First-principles data

With r2SCAN, we obtain for Ti incorporated on the Hf sublattice adjacent to Y incorporated on the Hf sublattice in monoclinic HfO2 (P21/c) (charge state -1) a Bader charge of O (one atom 3.1 Å from the defect's centre) of -1.32 e, a Bader charge of O (one atom 3.2 Å from the defect's centre) of -1.33 e, a Bader charge of O (one atom 3.6 Å from the defect's centre) of -1.33 e, a Bader charge of O (one atom 3.8 Å from the defect's centre) of -1.36 e, a Bader charge of O (mean over 2 atoms 4.1 Å from the defect's centre) of -1.35 e and a Bader charge of Hf (one atom 4.2 Å from the defect's centre) of 2.63 e.